Calculated properties

B8C4SeS3 (C2)
functional: MACE-MPA-0 (machine-learned potential)
atomic volume: 9.5 Å³/atom

ScIr2In (#225), neutral Sc_{In} center, 32-atom cell, from the pure elements
functional: LDA
remark: doubtful: it includes the strain energy of another functional's geometry
formation energy: -1.59 eV

NiBi2O6 (#136), (001)-oriented surface, 19.5 Å film
functional: LDA
total magnetic moment per atom: 0.07 μB/atom

TiIrSi (#62), Sn_{Ir} center, 1 in 8
functional: r2SCAN
lattice constant a: 6.315 Å
b-axis length: 3.837 Å
c lattice constant: 7.308 Å
average distance from the dopant site to its 4 nearest neighbors: 2.598 Å
ΔV_atom/V_atom: 2.078 %

Rb2CdSbH (#11), (010)-oriented surface, 7.1 Å film
functional: vdW-DF2
electron affinity (EA): 2.49 eV

A-type Y2O3 (#164), (10-11)-oriented surface, 11.1 Å film
functional: r2SCAN
ionization potential (IP): 1.90 eV

Ga9NAs8 (#157), neutral V_{Ga} center (site 2 of 4), 36-atom cell, from the pure elements
functional: r²SCAN+D4
remark: doubtful
formation energy: 3.13 eV

Sc3Ir2Ni (P4/mmm)
functional: WC
DOS within ~0.2 eV of EF: 0.440 states/eV per atom

La2GeS5 (#55), (100)-oriented surface, 7.7 Å film
functional: PBEsol
specific surface energy: 0.52 J/m²

ordered Hf0.5Zr0.5N (#59), neutral V_{Hf} center, 32-atom cell, from the pure elements
functional: PBEsol
formation energy: 4.49 eV

NaPSe3 (C2/m), (010) surface, 15.3 Å film
functional: HSE06
ionization potential (IP): 5.05 eV

NiCu2AgAl (#6)
functional: MS-B86bl
DOS within ~0.4 eV of EF: 0.546 states/eV per atom
spin polarization near the Fermi level: -24.05 %
largest local magnetic moment (spin contribution): 0.485 Bohr magnetons

CaCu3S3 (#148), neutral Cu_{S} center, 28-atom cell, from the pure elements
functional: PBEsol
formation energy: 2.89 eV

Ge3SiC (#12), N_{C} center, 1 in 6
functional: HSE06
ΔE_sub: -0.41 eV

Pd3AgS4 (#84), Se_{S} center, 1 in 16
functional: PBEsol
ΔE_sub: 0.23 eV

Mg8ScPt6 (#148), (11-20)-oriented surface, 7.7 Å film
functional: rMS-RPBEl
remark: doubtful: it includes the strain energy of another functional's geometry
specific surface energy: 1.35 J/m²

La5Ag (#123), Zn_{Ag} center, 1 in 4
functional: PET-MAD-S 1.6 (machine-learned potential)
remark: doubtful: it relaxed to a cell whose proportions differ from the given one's by over 8%
ΔE_sub: -0.19 eV

BaMnS2O8 (R-3), neutral Mn-on-S antisite, 36-atom cell, from the pure elements
functional: PBEsol
remark: doubtful: the cell isn't fully relaxed
formation energy: 0.75 eV

Y3Sc2, (001) film, about 8 Å thick ({11-21} on the underlying hexagonal axes), with La for the outermost Sc
functional: r2SCAN
electron work function: 2.69 eV

NbPt2 (#71)
functional: r²SCAN+SOC
remark: doubtful: it includes the strain energy of another functional's geometry
formation energy: -0.74 eV per atom

BeCd2HgTe4 (Pmm2), neutral Te vacancy (next to 1 Be), 32-atom cell
functional: DD-RSH-CAM
calculated maximum bandgap in the neighbourhood of the Fermi energy: 1.610 eV
calculated HOMO-LUMO gap: 1.610 eV

SiTe (#36), S_{Te} center, 12.5% S
functional: r²SCAN+D4
calculated maximum bandgap in the neighbourhood of the Fermi energy: 0.706 eV
calculated HOMO-LUMO gap: 0.706 eV
observed: undoped SiTe (amorphous): optical gap = 1.24 eV (mobility edge to mobility edge transition, pump-probe reflectivity)

CaGaAl2, film with its surfaces parallel to the (001) planes, about 11 Å thick (on the ordered crystal's own axes), with Sn for the outermost Al
functional: v2-sregTM
calculated band gap: 0.00 eV

Sc2ZrN3 (P-3m1), Pb substituting for Zr, 1 in 4
functional: r2SCAN
ΔE_sub: 7.52 eV

VSnO4 (#109), (100)-oriented surface, 9.8 Å film
functional: r2SCAN
electron work function: 5.28 eV

Ti4Ta2C5 (#12), (110)-oriented surface, 8.8 Å film
functional: r2SCAN
specific surface energy: 3.11 J/m²

Sc2Pd2Ge3 (#63), (110)-oriented surface, 7.8 Å film
functional: r²SCAN+SOC
electron work function: 3.55 eV

K2Pd2CoS4 (Fmmm), (110) surface, 5.3 Å film
functional: r2SCAN
specific surface energy: 0.70 J/m²

Cs2NH5 (#8)
functional: r2SCAN
atomic volume: 20.6 Å³/atom

LiRuBi2O6 (#14)
functional: r2SCAN
remark: not the ground state
lattice constant a: 5.414 Å
b-axis length: 5.864 Å
c lattice constant: 9.380 Å

La2Pt5Zn5 (#47), neutral V_{Pt} center (next to 4 Pt and 4 Zn), 24-atom cell
functional: HSE06
DOS within ~0.4 eV of EF: 0.362 states/eV per atom

ordered BaAg2Ga1.5Al0.5 (#21), Cd_{Ag} center (site 1 of 3), 1 in 12
functional: r2SCAN
DOS within ~0.4 eV of EF: 0.539 states/eV per atom